DFT results

| Compound | Case | Functional | Ionization potential [eV] |
|---|---|---|---|
| ordered W0.5Mo0.5Te2 | isolated sheet, both in-plane lattice constants changed by +1.2% | PBEsol | 4.90 |
| ScTeCl | isolated sheet, uniaxial strain of +2% parallel to the shortest primitive vector, no Poisson relaxation | r2SCAN | 7.22 |